{"formula": "HfNb3C2N2", "sg": "Cm", "xc": "r2SCAN", "atomic volume [Å³/atom]": 11.2}
{"formula": "SrCuNiP2", "sg": "I-4m2", "xc": "r2SCAN", "atomic volume [Å³/atom]": 15.8}
{"formula": "TaNb2Se6H3", "sg": "Cm", "xc": "optB88-vdW", "atomic volume [Å³/atom]": 17.4}
{"formula": "Rh4Ni3Ag", "sg": "P-4m2", "xc": "MACE-MPA-0 (machine-learned potential)", "atomic volume [Å³/atom]": 13.5}
{"formula": "PtNi5", "sg": "P4/mmm", "xc": "PET-OMat-S (machine-learned potential)", "atomic volume [Å³/atom]": 11.7}
{"formula": "Nb2Pt", "sg": "I4/mcm", "xc": "r2SCAN", "atomic volume [Å³/atom]": 17.7}
{"formula": "BaLaSb", "sg": "I4/mmm", "xc": "vdW-DF3-opt2", "atomic volume [Å³/atom]": 37.2}
{"formula": "Ti8Mn2Co3Rh3", "sg": "I4/mmm", "xc": "PET-OMat-S (machine-learned potential)", "atomic volume [Å³/atom]": 13.9}